intermetallic Co4Ni3Pt2Cu (Cm, no. 8) by PET-OMat-S (machine-learned potential) -> bulk modulus B_0 195 GPa
TaNbGe (tantalum niobium germanide) (Pnma, no. 62) by PBEsol -> bulk modulus B_0 201 GPa
Ta6W5Mo (Immm) by PBEsol -> bulk modulus B_0 261 GPa
Zr3SiGe2 (C2/c, no. 15) by PET-OMAD-S (machine-learned potential) -> bulk modulus B_0 128 GPa
Zr2SeTe2S (Cm, no. 8) by r2SCAN+D3(BJ) -> bulk modulus B_0 29 GPa
intermetallic TiVCrMn (P4mm, no. 99) by PBEsol -> bulk modulus B_0 216 GPa
CdHgZn2S3Se (Cm) by MACE-MPA-0 (machine-learned potential) -> bulk modulus B_0 55 GPa
ZrPt4S5Se5 (Cm) by PET-OMat-S+D3(BJ) (machine-learned potential) (remark: doubtful: it relaxed to a cell whose proportions differ from the given one's by over 8%) -> bulk modulus B_0 52 GPa